formula & space group & system & functional & result & expt. \\
\hline
orthorhombic Ga₂AlAsSb₂ & Imm2 & (001) plane strained biaxially by -2% & PBE0@PBE & calculated band gap 1.57 eV & - \\
beta-Si₃N₄ & P6₃/m & - & HSE06@PBE & calculated band gap 5.79 eV & Si3N4 (amorphous): band gap 5.0 eV (298 K) \\
simple cubic Sn & - & pressurized to 4 GPa & GGA-PBEsol & cell parameter a 2.965 Å; density 7.564 g/cc; mean nearest-neighbour distance 2.965 Å; shortest center-to-vertex distance in the Sn coordination polyhedron 2.965 Å; distance from tin to the furthest atom in its first coordination sphere 2.965 Å; relative volume variation -5.989 % & Sn (β (white, body-centred tetragonal), I41/amd) at ambient pressure: density 7.29 g/cm³ \\
trigonal MgZn₃S₂Te₂ & P3m1 & - & PBE+D3(BJ) & θD from elastic constants 238.6 K & - \\
Ru5Cu2Al7 & P4/mmm & - & PET-OMat-S (machine-learned potential) & Hill shear modulus 91.08 GPa; VRH-averaged elastic modulus E 231.3 GPa; second-order elastic constant C11 261.0 GPa; second-order elastic constant C12 128.0 GPa; second-order elastic constant C13 114.9 GPa; second-order elastic constant C33 268.0 GPa & - \\
GeBi2Te4 & - & sheet, +1% biaxial strain in its plane & r2SCAN+SOC & strain energy Es 1.470 meV atom⁻¹; average in-plane stress σ2D (+ tensile, − compressive) 1.002 N/m & - \\
In6N5P & P3m1 & - & PBE+D4 & near-Fermi-level density of states (DOS, window half-width ≈ 0.4 eV) 0.066 states/eV per atom & - \\
Ni3Sn2Bi2 & Cm & +3% uniaxial strain along [100] & GGA-PBEsol & cell parameter a 12.81 Å; b-axis lattice constant 4.064 Å; length of lattice vector c 5.341 Å; density 10.27 g/cc; mean nearest-neighbour distance 2.625 Å; shortest center-to-vertex distance in the Ni coordination polyhedron 2.539 Å & - \\